First-principles data

According to GGA-PBE, the (110) face of Cs2TlFeF6 (Fm-3m) (film 13.3 angstroms in thickness) has an ionization energy of 5.39 eV.